Computed values

r²SCAN run on Ni atom inserted into amorphous LaAlO3, charge state +1, ground-state site in each structural model, averaged over models (remark: this method missed its lab check; a learned potential made the glass) finished: d_NN of Ni = 1.99 Å